{"formula": "zinc-blende CdS", "sg": "F-43m", "case": "Pd on Cd's site", "xc": "DD-RSH-CAM", "distance from the Pd atom to its nearest neighbour, S (charge +2) [Å]": 2.22, "displacement of the Pd atom from the lattice site (charge +2) [Å]": 1.25, "distance from the Pd atom to its nearest neighbour, S (charge +1) [Å]": 2.40, "displacement of the Pd atom from the lattice site (charge +1) [Å]": 0.02, "distance from the Pd atom to its nearest neighbour, S (charge 0) [Å]": 2.45, "displacement of the Pd atom from the lattice site (charge 0) [Å]": 0.17}
{"formula": "IrAl", "sg": "Pm-3m", "case": "free-standing 2.44 nm diameter [100] nanowire, 104 atoms per repeat, as Al52Ir52, 300 K, current along the wire", "xc": "r2SCAN", "remark": "not checked against measurements", "ballistic conductance (Fermi level shifted by -0.2 eV) [G₀]": 35.4, "ballistic conductance (Fermi level shifted by -0.1 eV) [G₀]": 32.9, "ballistic conductance (Fermi level shifted by +0.1 eV) [G₀]": 28.5, "ballistic conductance (Fermi level shifted by +0.2 eV) [G₀]": 27.8}
{"formula": "wurtzite aluminum nitride", "sg": "P6₃mc, no. 186", "case": "Ga–C complex (Ga_Al–C_N), defect charge -1, point group C3v", "xc": "HSE06 at r²SCAN's lattice", "mean distance from C to 3 Al neighbours (for the defect's C) [Å]": 1.889}
{"formula": "In-Ga-Zn oxide (amorphous, 1:3:2 metal atomic ratio)", "case": "O atom (neighbours Ga at 1.93 Å (which has 4 O), Zn at 2.02 Å (4 O), Zn at 2.02 Å (4 O), In at 2.11 Å (4 O); 3.98 Å from the defect) at an O vacancy (charge 0; the missing O was bonded to 1 In, 2 Ga and 1 Zn; nearest metals In at 1.6 Å, Ga at 2.0 Å, Zn at 2.1 Å, Ga at 2.2 Å and Zn at 3.6 Å)", "xc": "r²SCAN with half a core hole", "remark": "such values missed their lab check; a learned potential made the glass", "shift of the onset of the O K-edge absorption (relative to the same atom without the defect) [eV]": 0.25, "shift of the centroid of the O K-edge absorption (relative to the same atom without the defect) [eV]": -0.08}
{"formula": "clean GaP(001)-2×4 with mixed dimers", "case": "reaction CBr4(g) → CBr3* + Br* (dissociative adsorption; CBr3 goes to the P atom and Br to the Ga atom) at the two atoms of one dimer (bare Ga and bare P), 2.36 nm² cell", "xc": "r²SCAN+rVV10", "remark": "not checked against measurements", "adsorption energy before reaction (negative if bound) [eV]": -0.77, "reaction energy (from the separated reactants to the product) [eV]": -2.75}
{"formula": "diamond cubic silicon", "case": "Bi–Au complex (Bi_Si–Au_Si), charge +1, spin 3/2, about C3v symmetry, nucleus: Si with 3 Si at 2.34 Å and 1 Au at 2.41 Å, 2.41 Å from the atom with the most spin, mean of 3 alike", "xc": "r²SCAN on HSE06 geometries", "remark": "the ground state is unsure; the isotropic part lacks core polarization", "isotropic ²⁹Si hyperfine coupling a [MHz]": -24.9, "axial ²⁹Si hyperfine coupling b (A∥ = a + 2b) [MHz]": -10.3}
{"formula": "vacant O site near the interface of orthorhombic-phase HfO₂(100) on amorphous SiO₂", "case": "5.0 Å into the amorphous SiO2 from interface 1, total charge 0, reaction: Si-Si + H2O → Si-OH + H-Si", "xc": "r²SCAN+rVV10", "remark": "one path at one site in one model; may include a change elsewhere in the stack; the products have a lower arrangement; not checked against measurements", "energy of the final state relative to the neutral site alone and H2O in the gas [eV]": -1.83}
{"formula": "zinc-blende indium(III) phosphide", "case": "vacancy–Si complex (v_P–Si_In), charge +1, spin 1/2, about Cs symmetry, nucleus: P with 4 In at 2.55 to 2.57 Å, 6.28 Å from the atom with the most spin, mean of 2 alike", "xc": "r²SCAN on HSE06 geometries", "remark": "the isotropic part lacks core polarization", "isotropic ³¹P hyperfine coupling a [MHz]": 37.1, "axial ³¹P hyperfine coupling b (A∥ = a + 2b) [MHz]": 6.34}
{"formula": "Si dangling bond back-bonded to three O atoms near the interface of SiO₂ on Si₀.₅Ge₀.₅(001) strained to Si", "case": "3.6 Å into the amorphous SiO2 from interface 2, total charge 0, reaction: Si-H + HCl → Si-Cl + H2", "xc": "r²SCAN + transition-state theory with a kT/h prefactor", "remark": "one path at one site in one model; the products have a lower arrangement; not checked against measurements", "log10 of the zero-point-corrected reverse rate per second (at 125 °C)": -13.1, "log10 of the zero-point-corrected reverse rate per second (at 400 °C)": -2.2}
{"formula": "SiH₃CH₃* → CH₃* + SiH₃* on tetragonal MoSi₂(112) (Si-terminated) with 16.9 Si/nm² preadsorbed", "case": "1.24 nm² surface supercell", "xc": "rev-vdW-DF2", "remark": "the layer has a lower arrangement that the search missed; the surface itself rearranges; counts from the reactant's rearranged layer; the top may be too high, as its layer is in a higher form than the reactant's", "C-Si distance in the transition state (breaking bond) [Å]": 2.16, "magnitude of the transition state's imaginary frequency (rigid slab) [cm-1]": 254, "net Bader charge on the adsorbate in the transition state [e]": -0.11, "zero-point correction to the forward barrier [eV]": -0.03}
{"formula": "interstitial F near the a-Al₂O₃/a-InGaZn₄O₇ interface", "case": "depth of 5.3 Å in amorphous Al₂O₃ from interface 1, 2 Al neighbor(s) in charge state +1, 1 Al neighbor(s) in charge state -1", "xc": "HSE06", "remark": "one site in one model; a metastable level; the glass itself may hold the carrier; includes a wider rearrangement of the stack; involves a charge at which the stack's own anions bond to each other; this method missed its lab check", "transition level above valence band of amorphous InGaZn4O7 (+1/0) [eV]": 0.99, "transition level below conduction band of amorphous InGaZn4O7 (+1/0) [eV]": 1.48, "transition level above valence band of amorphous Al2O3 (+1/0) [eV]": 1.14, "transition level below conduction band of amorphous Al2O3 (+1/0) [eV]": 4.30}
{"formula": "amorphous oxide of Ga and Zn in the atomic ratio 5:1", "case": "O atom (bonded to 3 Ga at 1.80 to 2.25 Å), defect-free, melt-quenched sample 6", "xc": "r²SCAN with semicore states", "remark": "such values missed their lab check; a learned potential made the glass", "quadrupole coupling C_Q of ¹⁷O [MHz]": 4.97}
{"formula": "clean Ge(001)-2×1", "case": "band of the scissor of BH2 bonded to two Ge (one mode per cell) at the reacting site after the step BH3(g) → BH2* + H* (at the two atoms of one dimer (bare Ge and bare Ge)), 2.6 nm² cell", "xc": "r²SCAN+rVV10", "remark": "not checked against measurements; other bonds also changed, which the equation doesn't show; the product may have lower forms", "infrared intensity (per cell, field normal to the surface) [km/mol]": 8.8}
{"formula": "amorphous oxide of In and Ga in the atomic ratio 1:5", "case": "O atom (bonded to 1 In and 2 Ga at 1.83 to 2.10 Å), defect-free, melt-quenched sample 5", "xc": "LAK on r²SCAN geometries", "remark": "such values missed their lab check; a learned potential made the glass", "quadrupole coupling C_Q of ¹⁷O [MHz]": 4.77}
{"formula": "a-InGaZnO₄ terminated by OH at an areal density of 6.9 nm⁻²", "case": "band of the Al-O stretch of OH bonded to Al and In (mixed with the symmetric Al-C stretch of CH3 bonded to Al; 2 modes per cell) at the reacting site after the step O-H* + AlMe3 → O-AlMe2* + CH4, 1.2 nm² supercell", "xc": "rev-vdW-DF2", "remark": "not checked against measurements; one small patch, and a learned potential made the glass; the product may have lower forms", "infrared intensity (per cell, field normal to the surface) [km/mol]": 10}
{"formula": "bare Si0.5Ge0.5(100), with buckled dimers (p(2×2))", "case": "Ru atom (bonded to 8 C, and to Si and Ge of the surface) of intact adsorbed RuCp2, coverage 0.82 per nm²", "xc": "PBEsol ΔSCF on r²SCAN+rVV10 geometries", "remark": "its lab check passed, but had no case like this; one random arrangement of the alloy; partly dissociated, with a bond stretched by over 18%; its calibration, in a metal, may not carry over; less sure for a transition metal in a compound", "core-level Ru 3d5/2 binding energy (from the vacuum level of the adsorbate-free surface, calibrated to one measured line) [eV]": 285.31}